First-principles data

RhSn2 (Cmce), r2SCAN structure, axes b < c < a / r2SCAN + Boltzmann transport with a constant relaxation time (remark: this method missed its lab check on Hall coefficients for a constant mean free path; so anisotropic that a polycrystal's value can lie far from the mean) / ordinary low-field Hall coefficient RH for B ∥ a at 295 K (negative for electrons) -2.12 ×10⁻¹⁰ m³/C / ordinary Hall coefficient R0 at 295 K in a weak field parallel to b (negative for electron-like carriers) 7.69 ×10⁻¹⁰ m³/C / ordinary part of the weak-field Hall coefficient at 295 K for H//c (RH < 0 if electron-like) 5.71 ×10⁻¹⁰ m³/C / ordinary RH at 295 K (low-field limit, directional average, negative if electron-like) 3.76 ×10⁻¹⁰ m³/C